{"compound": "CoAl", "space_group": "Pm-3m, #221", "system": "relaxed (110)[001] shear, constant hydrostatic P = 8 GPa, stress and strain measured from the pressurized state", "method": "GGA-PBEsol", "true shear stress (at 1.4% shear strain) [GPa]": 2.39, "true shear stress (at 3.5% shear strain) [GPa]": 5.92, "true shear stress (at 7% shear strain) [GPa]": 11.4, "true shear stress (at 10.5% shear strain) [GPa]": 16.3, "true shear stress (at 14% shear strain) [GPa]": 20.2, "true shear stress (at 17.5% shear strain) [GPa]": 23.1}
{"compound": "ZrN", "space_group": "Fm-3m, #225", "system": "(110)[1-10] shear superimposed on a constant hydrostatic tensile stress of 2 GPa, other stress components relaxed, stress and strain relative to the hydrostatic state", "method": "RPBE", "true shear stress (at 1.4% shear strain) [GPa]": 2.50, "true shear stress (at 3.5% shear strain) [GPa]": 6.28, "true shear stress (at 7% shear strain) [GPa]": 12.4, "true shear stress (at 10.5% shear strain) [GPa]": 17.5}
{"compound": "IrO2", "space_group": "P4_2/mnm, #136", "system": "rutile-type, (110)[001] shear, all other stress components relaxed", "method": "r²SCAN", "true shear stress (at 21% shear strain) [GPa]": 22.9, "true shear stress (at 24.5% shear strain) [GPa]": 26.1, "true shear stress (at 28% shear strain) [GPa]": 29.0}
{"compound": "BAs", "space_group": "F-43m, #216", "system": "relaxed (111)[11-2] shear, constant hydrostatic P = 8 GPa, stress and strain measured from the pressurized state", "method": "r²SCAN", "true shear stress (at 21% shear strain) [GPa]": 17.8, "true shear stress (at 24.5% shear strain) [GPa]": 18.9, "true shear stress (at 28% shear strain) [GPa]": 19.8, "true shear stress (at 31.5% shear strain) [GPa]": 20.3, "true shear stress (at 35% shear strain) [GPa]": 21.0, "true shear stress (at 38.5% shear strain) [GPa]": 21.4}
{"compound": "TiAl", "space_group": "P4/mmm, #123", "system": "L1₀, (001)[110] shear, other stresses relaxed", "method": "RPBE", "true shear stress (at 1.4% shear strain) [GPa]": 1.50, "true shear stress (at 3.5% shear strain) [GPa]": 3.71, "true shear stress (at 7% shear strain) [GPa]": 7.17, "true shear stress (at 10.5% shear strain) [GPa]": 10.2, "true shear stress (at 14% shear strain) [GPa]": 12.6, "true shear stress (at 17.5% shear strain) [GPa]": 14.2}
{"compound": "TaSi2", "space_group": "P6_222, #180", "system": "C40-type structure, fully relaxed shear deformation in the (11-20)[0001] system", "method": "r²SCAN", "true shear stress (at 22.8% shear strain) [GPa]": 11.1, "true shear stress (at 24.5% shear strain) [GPa]": 8.59}
{"compound": "Ge", "space_group": "Fd-3m, #227", "system": "periodically ordered alloy containing 1 Ti_Ge per 16 Ge lattice sites, charge-neutral Ge15Ti cell with F-43m symmetry, sheared on the (111) plane in the [11-2] direction, remaining stresses relaxed to zero", "method": "r²SCAN", "true shear stress (at 1.4% shear strain) [GPa]": 0.47, "true shear stress (at 3.5% shear strain) [GPa]": 1.16, "true shear stress (at 7% shear strain) [GPa]": 2.23, "true shear stress (at 10.5% shear strain) [GPa]": 3.17, "true shear stress (at 14% shear strain) [GPa]": 3.93, "true shear stress (at 17.5% shear strain) [GPa]": 4.49}
{"compound": "Ni3Al", "space_group": "Pm-3m, #221", "system": "L1₂, (111) plane, [-1-12] shear direction, other stresses zero", "method": "RPBE", "remark": "past the first instability in PBEsol", "true shear stress (at 17.5% shear strain) [GPa]": 12.2, "true shear stress (at 21% shear strain) [GPa]": 13.8, "true shear stress (at 24.5% shear strain) [GPa]": 14.8, "true shear stress (at 28% shear strain) [GPa]": 15.3, "true shear stress (at 31.5% shear strain) [GPa]": 15.1, "true shear stress (at 35% shear strain) [GPa]": 14.1}